Calculated properties

Q: What does HSE12s give for Pt substituting for Pd in YPd2Si2 (I4/mmm) (10% Pt)?
A: The density of states within about 0.4 eV of the Fermi energy is 0.358 states/eV per atom.

Q: What does r2SCAN give for Ni substituting for Co in ZrCo2Zn (Fm-3m) (1 in 16)?
A: The density of states within about 0.4 eV of the Fermi energy is 0.484 states/eV per atom.